First-principles data

Within r²SCAN ΔSCF on r²SCAN+rVV10 geometries, a surface Si atom (bonded to 4 Ni and Si, and to C of the adsorbate; 0.2 Å above the adsorbate-free surface's top heavy atom; one of 2 alike) beside intact adsorbed dicobalt hexacarbonyl tert-butylacetylene on clean (010)-oriented NiSi surface (Pnma convention, b shorter than a and c) (adsorbed at an areal density of 0.44/nm²) (remark: its lab check passed, but had no case like this; the thin slab distorts; the surface is metastable, as it has a lower form; partly dissociated, with a bond stretched by over 18%; a bond of the surface opens) is found to have an E_B(Si 2p3/2) (E_F = 0, calibrated to one experimental line) of 99.37 eV, a binding energy offset of the silicon 2p3/2 photoemission peak from the substrate's own peak of -0.20 eV, an initial-state part of BE(Si 2p3/2) − BE(substrate Si 2p3/2) of -0.37 eV and a screening component of the substrate-referenced silicon 2p3/2 binding-energy shift of 0.17 eV.

Within r2SCAN meta-GGA, Li impurity in ruthenium monosilicide (Pm3̄m, cubic) (chemical potentials bounded by the elemental phases or spontaneous vacancy formation, competing compounds not considered) (remark: this method missed its lab check; this route is in doubt) is found to have an equilibrium activation energy for diffusion by the Ru vacancy mechanism, relative to its most stable site (Ru-rich limit) of 6.80 eV and an activation energy for Ru-vacancy-mediated diffusion at equilibrium under Si-rich conditions, referenced to the most stable site of 5.99 eV.

Within rev-vdW-DF2, the transition state for diffusion of N into the Si-terminated hexagonal MoSi2(10-11) surface (the most weakly bound atom of an adsorbed layer of 9.8 N atoms/nm² (7 per cell), with the others left on the surface, between its most stable site on the surface and that up to 2.15 Å deep) (remark: the layer reconstructs the surface, and other reconstructions may be lower; a whole plane shifted sideways, so it may depend on the slab's size; the highest saddle may be that of a move along the surface) is found to have a h_N above the clean-surface top atomic plane of 0.79 angstrom, a distance between N and the closest Si atom of 1.71 angstrom, a distance d_N–N to the nearest neighbouring N of the overlayer of 2.76 angstrom and a Bader charge on N of -2.23 e.

Within r²SCAN+rVV10, wurtzite ZnO with Cd on 25% of the cation sites ((0001) film at 0% biaxial strain, one quasi-random Zn36Cd12O48 cell, single domain) (remark: not checked against measurements) is found to have a piezoelectric coefficient e33 of 1.46 C/m2, a piezoelectric coefficient e31 of -0.68 C/m2, a piezoelectric coefficient e15 of -0.54 C/m2 and an e31,f piezoelectric coefficient of a substrate-clamped film of -1.57 C/m2.

Within GGA-PBEsol, the band of the twist of NH2 bonded to Hf and Si (mixed with the wag of NH2 bonded to Hf and Si; 2 modes per cell) at the reacting site after the step N-H* + HfCl4 → N-HfCl3* + HCl on β-Si3N4(0001) with 6.0 NH2 and 6.0 NH per nm² (1.5 nm² cell) (remark: such values missed their lab check in r2SCAN+rVV10; the product may have lower forms) is found to have a mean harmonic wavenumber weighted by IR intensity of 943 cm^-1.

interstitial Ag near the interface of amorphous HfO2 on amorphous InGaZn4O7 (3.7 Å into the amorphous InGaZn4O7 from interface 2, bonded to 4 O at charge +5, bonded to 3 O + 3 Zn at charge +1) was studied in TASK (remark: one site in one model; the glass itself may hold the carrier; includes a wider rearrangement of the stack; involves a charge at which the stack's own anions bond to each other; the defect moves or rebonds away from this site; its depth differs with its charge), where its (+3/+1) charge transition level above the a-InGaZn₄O₇ VBM equals 0.04 eV.

Within one-shot HSE06 on r²SCAN+rVV10 orbitals and geometries, a free-standing (111) film of 5 cation layers cut from cubic P-43m ZrO2 (at -4.5% biaxial strain, bare, held to its symmetry) (remark: not checked against measurements; keeps its phase only while its symmetry is held; the k-mesh can miss a band edge) is found to have an electron affinity χ of the positively poled surface, referenced to the bulk conduction band minimum of 2.79 eV and a χ (bulk CBM, P⁻ surface) of 2.43 eV.

An O atom (bonded to 2 Si at 1.60 to 1.72 Å with an angle of 149°; 2.4 Å from the defect's centre; 0.2 Å into the Si from the interface) at interstitial H (charge -1; 0.1 Å into the amorphous Si4O5N2 from the interface) in a stack of Si4O5N2 on Si(001) was studied in HSE06 ΔSCF (remark: atoms' shifts narrowly missed their lab check; one small model of the interface; includes this model's interface dipole), where its O 1s XPS peak shift toward higher binding energy from the average position inside the amorphous Si₄O₅N₂ before the defect is introduced equals -1.58 eV.

germanium(II) telluride (R3m, rhombohedral) (polar rhombohedral phase, (011̄1̄)[101̄1] shear, remaining stresses relaxed) was studied in r2SCAN meta-GGA (remark: past the peak, where the crystal may have given way), where its elastic strain energy per atom at a shear strain of 4.4% equals 3.9 meV/atom.

Within r²SCAN-D4/SMD//B3LYP-D4, the Ge(GeH₃)(OH)₂-H + H₂O₂ reaction (Ge–H oxidation, aqueous, Ge cluster model) (microsolvated by 3 additional H2O, c(etchant) = 1 mol/L, oxidation in multiple steps) (remark: this method missed its lab check; in ωB97M-V/SMD it lies below a neighboring minimum, so is no barrier from that side) is found to have a free energy of TS1 with respect to the isolated reactants at 25 °C (Ge–O formation with 2 H transfers) of 63.1 kJ/mol.

Be on Ga's site in CuAu-I ordered InGaAs2 (P-4m2) (an ordered alloy, in its lowest form at each charge) was studied in HSE06 hybrid DFT (remark: not checked against measurements), where its formation enthalpy change ΔH_f of the defect (q = -1, E_F = E_VBM) at -1.5% hydrostatic volumetric strain equals -90 meV, its formation enthalpy change ΔH_f of the defect (q = -1, E_F = E_VBM) at +1.5% hydrostatic volumetric strain equals 85 meV, its strain-induced shift in formation energy under -2% in-plane biaxial strain on (001), q = -1, E_F = E_VBM equals -204 meV, its strain-induced shift in formation energy under +2% in-plane biaxial strain on (001), q = -1, E_F = E_VBM equals 146 meV, its strain-induced shift in formation energy, uniaxial stress along tetragonal [100], -1% strain, q = -1, E_F = E_VBM equals -87 meV and its strain-induced shift in formation energy, uniaxial stress along tetragonal [100], +1% strain, q = -1, E_F = E_VBM equals 10 meV.

A Zn atom (bonded to 4 O; 3.84 Å from the defect) at an O vacancy holding two H (charge +2; as one H on metal and a hydroxyl; the missing O was bonded to 2 Ga and 2 Zn; nearest metals Zn at 1.5 Å, Ga at 1.9 Å, Zn at 2.2 Å, Ga at 2.3 Å and Ga at 3.3 Å) in amorphous In-Ga-Zn oxide (In:Ga:Zn = 1:3:2) was studied in LAK on r²SCAN geometries (remark: such values missed their lab check; a learned potential made the glass; the sign means little, as η is near 1), where its ⁶⁷Zn quadrupolar coupling constant C_Q equals 30.4 MHz.